Calculated properties

V2TiTaSi2 (P4mm) | PBEsol (remark: doubtful) | ΔH_mix relative to TaVSi (P4/nmm) and TiVSi (P4/nmm): -16.12 meV atom⁻¹